First-principles data

Compound, System, Theory, Lowest Wiberg bond order from Sr to the ligand's phenolic O, Highest Wiberg bond order from Sr to the ligand's phenolic O, Lowest Wiberg bond order from Sr to water, Highest Wiberg bond order from Sr to water
[Sr(C6H4O2)(H2O)6] in water, "distorted dodecahedral, singlet, ligand bound by 2 phenolic O; ligand, in any protonation state: catecholate", ωB97M-V/SMD//B3LYP-D4 with no outer waters, 0.04, 0.06, 0.04, 0.06